Computed values

When F diffusion along the Σ11 (113)[1-10] symmetric tilt grain boundary in fcc Ir is calculated with GGA-PBEsol (remark: the same calculation in r2SCAN missed its lab check), the energy difference between substitutional F and the most stable state of F there is 0.00 eV, the ΔE(F_Ir–V_Ir) vs. the lowest-energy F configuration there is 0.76 eV and the excess energy of F on an interstitial site over the most favorable F configuration there is 2.27 eV. When F diffusion along the Σ5 (001) twist grain boundary in bcc W is calculated with GGA-PBEsol (remark: the same calculation in r2SCAN missed its lab check), the energy difference between substitutional F and the most stable state of F there is 0.54 eV and the excess energy of F on an interstitial site over the most favorable F configuration there is 0.00 eV.